Computed values

According to PBEsol, monoclinic N1 O27 S1 Ta7 Zn8 (Pm, No. 6) has a total magnetic moment per atom of 0.0 μB/atom.

According to r²SCAN for the defects, against the other code's G0W0 band edges, triclinic Ga14 O20 S1 (P1̄, No. 2) has a p-type pinning energy E_pin(p) − E_VBM(G₀W₀) of 1.95 eV and an n-type Fermi-level limit below the G₀W₀ conduction band edge of -0.49 eV.

Experimentally, CaGe2O5 (phase not stated) has a density of 4.86 g/cm³. According to r2SCAN, CaGe2O5 (Pbam) has a ρ of 5.08 g/cm³, an energy relative to the most stable decomposition products of -12 meV/atom and a cohesive energy of 5.29 eV atom⁻¹.

According to r²SCAN+rVV10, monoclinic Cu2 Hg1 S2 Se2 Si1 (C2, No. 5) has a total magnetic moment per atom of 0.0 μB/atom.